Simulation summary

With r2SCAN+rVV10, we obtain for BiIn2Se4 in P4/nnc, no. 126 a formation energy per atom of -0.59 eV atom⁻¹. Calculations on the As vacancy in CuAsO4 in C2/m, no. 12 with hybrid DFT (HSE06) (remark: further charges may be stable) yield a (1+/0) CTL above the VBM of 0.83 eV, a (1+/0) CTL below the CBM of 1.32 eV, a (0/1-) CTL above the VBM of 1.04 eV, a (0/1-) CTL below the CBM of 1.11 eV, a (1-/2-) CTL above the VBM of 1.80 eV and a (1-/2-) CTL below the CBM of 0.35 eV. Calculations on GaNH2 in P3m1, no. 156 with r2SCAN+rVV10 yield a computed bandgap energy of 3.91 eV. With r2SCAN+U+rVV10, we obtain for SrMnI4 in C2/m, no. 12 a mean atomic volume of 39.7 Å3/atom. Calculations on a dilute O solute on N's site in delta-WN in P-6m2 with DFT (r2SCAN) (remark: with a chemical potential of -0.94 eV for the replaced atom) yield an E_sol relative to the pure solute element of -1.11 eV. With hybrid DFT (HSE06), we obtain for a H interstitial defect in B1 magnesium monoxide a metastable (1+/0) CTL above the VBM of 5.52 eV, a metastable (1+/0) CTL below the CBM of 1.02 eV, a metastable (0/1-) CTL above the VBM of 4.17 eV and a metastable (0/1-) CTL below the CBM of 2.37 eV. With r2SCAN+rVV10, we obtain for Ba8PdAu3 in R-3m, no. 166 an E_exf per unit area of 29.9 meV/Å^2, an exfoliation energy of 190 meV atom⁻¹, a monolayer density of states at the Fermi level of 0.74 per eV per atom, a monolayer work function of 2.59 eV and a single-layer thickness (outermost atoms, center to center) of 3.40 Å. Calculations on a K-for-Si substitution in 4H-carborundum (site 2a at 0 0 0) with hybrid DFT (HSE06) yield a zero-phonon line (ZPL) for hole capture at q = -1 of 1.70 eV, a lattice relaxation energy for hole capture by the -1 charge state of 0.21 eV, an avg. phonon energy (h⁺ capture at q = -1) of 88 meV, a lower-bound Huang-Rhys factor for capture of a hole by the defect with charge -1 of 2.4, a classical energy barrier for hole capture by multiphonon emission at charge -1 of 2.61 eV and a free-to-bound emission peak (radiative hole capture, initial q = -1) of 1.49 eV. With DFT (r2SCAN), we obtain for Ta5Ni4P4 in I4/m, no. 87 a N(E_F) with SOC of 0.37 per eV per atom and a cohesive energy including spin-orbit coupling of 6.18 eV atom⁻¹. Calculations on a Gd-for-Al substitution in α-aluminum(III) oxide with r2SCAN with HSE06 band edges yield a number of unpaired non-4f electrons (q = +1) of 1 and a number of unpaired non-4f electrons (q = 0) of 0.00. With DFT (r2SCAN), we obtain for a (111)-oriented η-Zr4Pd2O surface (terminated by 3 Zr over ZrO3 and, on the other side, terminated by 3 Pd over 3 Zr) an average surface energy of 1.82 J m⁻² and an isotropic part of the mean tensile surface stress of 3.3 N/m. With r2SCAN+rVV10, we obtain for Ba2GeSe4 in P21/m, no. 11 a computed direct band gap of 1.81 eV. Calculations on a N-for-O substitution in Ga2GeO5 in Cmcm, no. 63 (site 4c at 0 0.26 0.25) with hybrid DFT (HSE06) (remark: further charges may be stable) yield a (3+/1-) CTL above the VBM of 1.67 eV and a (3+/1-) CTL below the CBM of 2.87 eV. With DFT (r2SCAN), we obtain for a (001)-oriented Sr2Rh4GaSb3 surface in P-4m2, no. 115 (terminated by half a layer of Sr over Sb) a workfunction of 2.20 eV. With DFT (r2SCAN), we obtain for a (11-20)-oriented Cu3VTe3S surface in R3m, no. 160 (terminated by Te (out of CuTe) over Cu (out of CuTe) and CuVTeS) a half the trace of the surface stress tensor (tensile positive) of 0.2 N/m. With r2SCAN+rVV10, we obtain for the (0001) surface of InSb2Se3 in P-3m1 (ending in Se over In) a specific surface energy of 0.14 J m⁻².